Calculations on CdHP<sub>2</sub> [C2/c] with r2SCAN meta-GGA yield a high-frequency dielectric constant ε<sub>∞</sub> (r2SCAN) of 9.16.

With r2SCAN meta-GGA, we obtain for AgCu<sub>2</sub>Se<sub>6</sub>Y<sub>3</sub> [P31m] a high-frequency dielectric constant ε<sub>∞</sub> (r2SCAN) of 8.08.

With r2SCAN meta-GGA, we obtain for Al<sub>16</sub>Ga<sub>8</sub>In<sub>7</sub>IrO<sub>48</sub> [P2] a high-frequency dielectric constant ε<sub>∞</sub> (r2SCAN) of 3.44.

Calculations on kyawthuite (BiSbO4) [C2/c] with r2SCAN meta-GGA yield a high-frequency dielectric constant ε<sub>∞</sub> (r2SCAN) of 4.83.